Calculated properties

We ran HSE06 on the diamond cubic Si (111) surface (12.6 Å layer with hydrogen surface passivation) and found that its computed E_gap is 1.6 eV. As measured, bulk Si (diamond structure, Fd-3m) has a band gap of 1.1 eV (0 K).

When the (111) surface of Co [Fm-3m] (10.0 Å film) is calculated with GGA-PBE, the total magnetic moment per atom is 1.6 μB/atom.

We ran GGA-PBEsol on a sheet of BiSb3Se2Te2S2 and found that its avg. NN distance r_NN is 2.743 Å, its z_max − z_min of the atomic positions is 7.335 Å, its a is 4.070 Å, its b-axis length is 7.041 Å, its avg. distance from Te to its 3 NNs is 2.984 Å and its avg. distance from S to its 3 NNs is 2.683 Å.

We ran MACE-MPA-0 (machine-learned potential) on Zr5CN4 [R-3m] and found that its VRH shear modulus G is 148.3 GPa, its VRH-averaged elastic modulus E is 373.0 GPa, its elastic stiffness coefficient c11 is 447.3 GPa, its elastic stiffness coefficient c12 is 154.6 GPa, its elastic stiffness coefficient c13 is 169.3 GPa and its elastic stiffness coefficient c33 is 426.6 GPa.

We ran WC on a neutral N vacancy (next to 2 Hf and 4 Ti) in HfTiN [Cmmm] (24-atom cell) and found that its mean density of states in a window of roughly ±0.4 eV centred on E_F is 0.584 states/eV per atom.

We ran r²SCAN on the ordered Cd0.5Hg0.5Te (11-20) surface [P3m1] (9.2 Å slab) and found that its surface energy σ is 0.2 J m-2.

We ran GGA-PBEsol on Si_{Ga} (site 1 of 3) in Al3As4Ga3P2 [P3m1] (16.7% Si doping) and found that its a is 3.963 Å, its cell parameter along the c axis is 19.31 Å, its doped-site bond distance d_avg, averaged over the 4 nearest neighbours is 2.361 Å and its lattice volume change on a per-atom basis is -0.192 %.

When ordered PbS0.5Se0.5 [R-3m] is calculated with GGA-PBEsol, the volume is 27 A^3/atom.

We ran LDA on the C2InV (11-20) surface [R3m] (6.8 Å slab) (remark: doubtful: the gap is so narrow that the bands may be crossed or inverted) and found that its computed E_gap is 0.1 eV.

When the GaNi2Sb (100) surface [Pmn21] (7.3 Å slab) is calculated with GGA-PBEsol, the surface energy σ is 1.4 J m-2.

We ran LDA on the (11-20) surface of In2CS [P3m1] (5.7 Å film) (remark: doubtful: the gap is so narrow that the bands may be crossed or inverted) and found that its computed min. direct gap is 0.141 eV.

When the (010) surface of NiCuAl [Imm2] (9.8 Å film) is calculated with GGA-PBE, the avg. NN distance r_NN is 2.478 Å, the slab thickness between the outermost nuclei is 8.269 Å and the smallest interatomic separation is 2.439 Å.

When CdLi3 [Pm-3m] is calculated with MACE-MPA-0 (machine-learned potential) (remark: doubtful: the cell and its end members may not have kept one structure), the mixing enthalpy (reference states: Li and Cd, both in space group Fm-3m) is -174.9 meV atom⁻¹.

When the LiS2Sb (001) surface [C2/c] (10.9 Å slab) is calculated with HSE03 (remark: doubtful: the k-points may have missed a band edge, or a crossing of bands), the E_vac − E_VBM is 4.5 eV.

When vanadium incorporated on the tantalum sublattice in IrO4Ta [Pmn21] (sublattice concentration 1/4) is calculated with GGA-PBE (remark: doubtful: the run may have ended in a false, metastable or unconverged electronic or spin state), the mean density of states in a window of roughly ±0.4 eV centred on E_F is 0.487 states/eV per atom, the net spin magnetic moment per cell is 0.008 μ_B and the largest local magnetic moment (spin contribution) is 0.001 μ_B.

When the rutile O2V (001) surface (7.0 Å slab) is calculated with revPBE, the workfunction is 4.4 eV. Experiment gives O2V (P21/c) a work function of 4.81 eV.

We ran r²SCAN on neutral v_{Pt} in C2K2Pt [P-3m1] (30-atom cell, μ_i = μ_i(pure element)) and found that its formation enthalpy is 2.1 eV.

When the C2NbSc (11-20) surface [R-3m] (7.9 Å slab) is calculated with GGA-PBEsol, the surface energy σ is 3.3 J m-2.

When the (11-20) surface of InAl2As3 [P3m1] (4.2 Å film) is calculated with GGA-PBE, the E_vac − E_VBM is 5.5 eV.

When P substituting for Se (next to 3 Pt) in HfPtSe4 [P-3m1] (1 in 16) is calculated with LDA (remark: doubtful: it includes the strain energy of another functional's geometry), the energy of substitution is 0.6 eV.

We ran GGA-PBE on neutral v_{Ir} (site 1 of 2) in Ir3O8Ti [P2/m] (simulation box of 24 atoms) and found that its mean density of states in a window of roughly ±0.4 eV centred on E_F is 0.475 states/eV per atom.

We ran r²SCAN+rVV10 on a neutral Se-on-S antisite (next to 3 V) in WVS2Se2 [P3m1] (24-atom cell, from the pure elements) (remark: doubtful: it includes the strain energy of another functional's geometry) and found that its formation enthalpy is 0.5 eV.

When S substituting for N (site 1 of 2) in Sc5N4P [R-3m] (1 in 16) is calculated with GGA-PBE, the a is 3.282 Å, the cell parameter along the c axis is 41.78 Å, the doped-site bond distance d_avg, averaged over the 6 nearest neighbours is 2.441 Å and the lattice volume change on a per-atom basis is 2.403 %.

We ran GGA-PBEsol on the AuCuIn8 (010) surface [C222] (11.9 Å slab) and found that its avg. NN distance r_NN is 2.728 Å, its slab thickness between the outermost nuclei is 8.964 Å and its smallest interatomic separation is 2.702 Å.